Calculated properties

r2SCAN+SOC gives Sn5PbS2Se2Te2 (Amm2) a heat of formation of -0.34 eV/atom.
revTPSS gives Mo2CSi (P63/mmc) (remark: doubtful: it includes the strain energy of another functional's geometry) a heat of formation of -0.21 eV/atom.
PET-MAD-S 1.6 (machine-learned potential) predicts that Cs2Y2MgZnSe6 (Amm2) has a heat of formation of -1.77 eV/atom.
DFT (r2SCAN) gives Sr3Hg2Mg2P4 (P-3m1) a heat of formation of -0.86 eV/atom.